First-principles data

r2SCAN+rVV10 run on Sb2TeSe5 [Cmcm], (110) surface, ending in 2 Se over Sb2Te finished: Se surface-atom displacement along the outward normal, referenced to the slab center = 0.17 angstrom
r2SCAN+rVV10 run on cubic germanium telluride, (110) facet, terminated by GeTe over GeTe finished: Ge surface-atom displacement along the outward normal, referenced to the slab center = -0.12 angstrom, Te surface-atom displacement along the outward normal, referenced to the slab center = 0.25 angstrom
r2SCAN run on F4O5Sr3Ti2 [I4/mmm, no. 139], (100) facet, terminated by F4O5Sr3Ti2 over F4O5Sr3Ti2 finished: Sr surface-atom displacement along the outward normal, referenced to the slab center = -0.12 angstrom, O surface-atom displacement along the outward normal, referenced to the slab center = -0.01 angstrom, Ti surface-atom displacement along the outward normal, referenced to the slab center = -0.17 angstrom
r2SCAN run on AlGa3Sr3 [C2/m, no. 12], (010) facet, terminated by AlGa3Sr3 over AlGa3Sr3 finished: Al surface-atom displacement along the outward normal, referenced to the slab center = -0.20 angstrom
r2SCAN run on LaRh2B2C [I4/mmm], (112) surface, ending in B over LaRh2C finished: B surface-atom displacement along the outward normal, referenced to the slab center = -0.40 angstrom
r2SCAN run on delafossite copper indium oxide, (11-20) facet, terminated by CuInO2 over CuInO2 finished: Cu surface-atom displacement along the outward normal, referenced to the slab center = -0.12 angstrom, In surface-atom displacement along the outward normal, referenced to the slab center = -0.15 angstrom, O surface-atom displacement along the outward normal, referenced to the slab center = -0.02 angstrom
r2SCAN+rVV10 run on As4CdGeIn2 [I-42m, no. 121], (101) facet, terminated by half a layer of Cd over As finished: Cd surface-atom displacement along the outward normal, referenced to the slab center = -0.93 angstrom
r2SCAN run on CaP2Rh2 [I4/mmm, no. 139], (001) facet, terminated by half a layer of Ca over P finished: Ca surface-atom displacement along the outward normal, referenced to the slab center = -0.11 angstrom
r2SCAN+rVV10 run on BiS6Sb3 [P21/m, no. 11], (001) facet, terminated by S over S and Sb finished: S surface-atom displacement along the outward normal, referenced to the slab center = 0.00 angstrom
r2SCAN run on ordered Na0.5Li1.5Ge [Pnma, no. 62], (101) facet, terminated by Li over Ge finished: Li surface-atom displacement along the outward normal, referenced to the slab center = -0.20 angstrom
r2SCAN run on B2Mg3O8Pd [C2/m, no. 12], (111) facet, terminated by O over half a layer of Mg2B2, 2 O, O and MgPd finished: O surface-atom displacement along the outward normal, referenced to the slab center = -0.30 angstrom
r2SCAN run on CuGd [Pm-3m, no. 221], (100) facet, terminated by half a layer of Cu over Gd finished: Cu surface-atom displacement along the outward normal, referenced to the slab center = -0.27 angstrom
r2SCAN run on Co5Ga [C2/m, no. 12], (010) facet, terminated by half a layer of CoGa over 2 Co finished: Co surface-atom displacement along the outward normal, referenced to the slab center = -0.22 angstrom, Ga surface-atom displacement along the outward normal, referenced to the slab center = 0.00 angstrom
r2SCAN run on CoGaY [Pnma, no. 62], (100) facet, terminated by Y over Co finished: Y surface-atom displacement along the outward normal, referenced to the slab center = -0.22 angstrom
r2SCAN run on KNaTeO3·3H2O [P31c], (10-10) surface, ending in half a plane of Te2O2 over H finished: Te surface-atom displacement along the outward normal, referenced to the slab center = -0.16 angstrom, O surface-atom displacement along the outward normal, referenced to the slab center = 0.24 angstrom
r2SCAN run on Sr2ZnN2 [I4/mmm], (110) surface, ending in Sr2ZnN2 over Sr2ZnN2 finished: Sr surface-atom displacement along the outward normal, referenced to the slab center = -0.04 angstrom, N surface-atom displacement along the outward normal, referenced to the slab center = -0.10 angstrom, Zn surface-atom displacement along the outward normal, referenced to the slab center = 0.02 angstrom
r2SCAN run on 3R-calcium digermanide, (10-14) facet, terminated by Ge over Ca finished: Ge surface-atom displacement along the outward normal, referenced to the slab center = -0.12 angstrom
r2SCAN+U run on titanium borate [C2/c, no. 15], (111) facet, terminated by O over TiBO finished: O surface-atom displacement along the outward normal, referenced to the slab center = -0.08 angstrom
r2SCAN+rVV10 run on wurtz-stannite AgCd2GaSe4, (010) facet, terminated by Se over Ag finished: Se surface-atom displacement along the outward normal, referenced to the slab center = 0.30 angstrom
r2SCAN run on Au2EuSi2 [I4/mmm, no. 139], (001) facet, terminated by half a layer of Au over Si finished: Au surface-atom displacement along the outward normal, referenced to the slab center = -0.40 angstrom
r2SCAN run on NbPSe [Immm, no. 71], (010) facet, terminated by P over Nb2Se2 finished: P surface-atom displacement along the outward normal, referenced to the slab center = -0.07 angstrom
r2SCAN+rVV10 run on AsSc5Te5 [C2/m, no. 12], (010) facet, terminated by AsSc5Te5 over AsSc5Te5 finished: Sc surface-atom displacement along the outward normal, referenced to the slab center = -0.24 angstrom, As surface-atom displacement along the outward normal, referenced to the slab center = -0.12 angstrom
r2SCAN run on LaMg4Pd [Pmma, no. 51], (100) facet, terminated by half a layer of Mg over Mg and LaMgPd finished: Mg surface-atom displacement along the outward normal, referenced to the slab center = -0.12 angstrom
r2SCAN+rVV10 run on Ca5Al2Bi6 [Pbam], (120) surface, ending in half a plane of Ca over CaBi finished: Ca surface-atom displacement along the outward normal, referenced to the slab center = -0.44 angstrom
r2SCAN run on O29Ta12 [C2/m, no. 12], (100) facet, terminated by half a layer of O over Ta, O (out of TaO), half a layer of O, Ta (out of TaO), O, O, half a layer of O and Ta finished: O surface-atom displacement along the outward normal, referenced to the slab center = -0.02 angstrom
r2SCAN+rVV10 run on Cr4GeTe8 [F-43m, no. 216], (100) facet, terminated by 2 Te over Cr2Te2 finished: Te surface-atom displacement along the outward normal, referenced to the slab center = 0.04 angstrom
r2SCAN run on ScAsS [Pnma], (101) surface, ending in Sc over S finished: Sc surface-atom displacement along the outward normal, referenced to the slab center = -0.48 angstrom
r2SCAN run on Sn2P2S6 [P21/c], (001) surface, ending in S over Sn finished: S surface-atom displacement along the outward normal, referenced to the slab center = 0.08 angstrom
r2SCAN run on IrSiZr [Pnma, no. 62], (001) facet, terminated by Zr over Si finished: Zr surface-atom displacement along the outward normal, referenced to the slab center = -0.10 angstrom
r2SCAN+rVV10 run on Ba4Ga4Se12Sn [P-421c, no. 114], (001) facet, terminated by 2 Se over 2 Se finished: Se surface-atom displacement along the outward normal, referenced to the slab center = -0.02 angstrom
r2SCAN run on fcc samarium, (111) facet, terminated by Sm over Sm finished: Sm surface-atom displacement along the outward normal, referenced to the slab center = -0.06 angstrom
r2SCAN+rVV10 run on YAgTe2 [P-421m], (100) surface, ending in Te over YAg finished: Te surface-atom displacement along the outward normal, referenced to the slab center = 0.29 angstrom